compound & symmetry & method & lattice parameter along the a axis [Å] & unit cell dimension c [Å] & experimental value \\
\hline
V₂CAs & P6₃/mmc & OFR2 & 3.102 & 11.222 & a = 3.11, c = 11.3 Å (MAX phase) \\